Simulation summary

Pd2Si in P-62m, dissolved Cd, rich limits set by the pure elements or spontaneous vacancies, ignoring other compounds by RPBE on r2SCAN geometries (remark: the same calculation in r2SCAN missed its lab check) → equilibrium activation energy of diffusion by Pd vacancies, from its most stable site (Pd-rich) 4.48 eV, equilibrium activation energy of diffusion by Pd vacancies, from its most stable site (Si-rich) 1.46 eV